Compound & Space group & System & observed & Functional & Remark & E$_{vac}$ − E$_{CBM}$ [eV] \\
\hline
Mo2S2SeTe & Pm & sheet, 2 layers & - & DFT-LDA & doubtful & 4.0 \\
Tl2O2ClBr & Pmm2 & sheet, 3 layers & - & LAK & doubtful & 7.0 \\
PdBaTe & - & film, in (110) orientation,, about 11 Å thick (on the ordered crystal's own axes), with Sr for the outermost Ba & - & HSE & - & 2.9 \\
2H-MoSSe & P6$_3$mc & 2D form, 3 layers & - & HSE06@PBE & doubtful & 5.3 \\
CoSb$_2$O$_3$Br$_2$ & P$\bar{1}$ & 2D form, 1 layer & - & r²SCAN & not the ground state & 3.9 \\
Nb3TeI7 & P3m1 & sheet, 2 layers & - & r2SCAN+D3(BJ) & doubtful & 4.1 \\
VSnS4 & P21/c & (001) surface, 6.2 Å film & - & HSE & - & 4.3 \\
CdTe(101) surface & P4$_2$/mnm & 11.9 Å film & CdTe (cubic, F-43m): electron affinity 4.28 eV & vdW-DF-cx & - & 3.8 \\
Ce$_2$N$_2$Se(11$\bar{2}$0) surface & P$\bar{3}$m1 & 7.8 Å film & - & TASK & - & 2.7 \\
As2O3 & C2 & sheet, 4 layers & - & r2SCAN+D3(BJ) & - & 2.3 \\
Ga$_2$GeO$_5$(001) surface & Cmcm & 14.4 Å film & - & HSE & - & 3.6 \\
BiSnSe$_3$(010) surface & P2$_1$/m & 8.1 Å film & - & r2SCAN+SOC & - & 4.1 \\
ScSeS(100) surface & P$\bar{1}$ & 14.9 Å film & - & SOGGA & - & 3.8 \\
Hg$_2$Cd$_2$MgS$_5$(100) surface & I$\bar{4}$m2 & 4.1 Å film & - & r2SCAN+D4 & - & 3.9 \\
Ga2SSeTe (010) surface & Cc, monoclinic & 10.3 Å film & - & GGA-PBEsol & - & 4.3 \\
Zn$_4$MgS$_4$Te(11$\bar{2}$0) surface & R3m & 7.9 Å film & - & PBEsol+D3(BJ) & - & 3.2 \\
RbFr$_4$Br$_5$(010) surface & Immm & 10.9 Å film & - & HSE & - & 1.4 \\
NbInO$_3$ & R$\bar{3}$ & 2D form, 2 layers & - & mBEEF & - & 3.6 \\
SnY$_2$Te$_4$(001) surface & C2/m & 20.3 Å film & - & r2SCAN+D3(BJ)-ATM & - & 4.5 \\
anatase TiO$_2$(110) surface & I4$_1$/amd & 5.3 Å film & TiO2 (anatase, I41/amd): electron affinity 3.9 eV & DFT-LDA & - & 4.7 \\
AlInSe$_2$(010) surface & Cc & 13.0 Å film & - & HISS & - & 3.7 \\
SnMgGe$_2$O$_6$(001) surface & C2/c & 8.0 Å film & - & HISS & - & 3.2 \\
Zn$_3$BeS$_2$Se$_2$(11$\bar{2}$0) surface & R3m & 7.6 Å film & - & SG4 & - & 3.4 \\
BiSb$_3$S$_3$Te$_3$ & Pm & 2D form, 2 layers & - & DFT-LDA & doubtful & 4.8 \\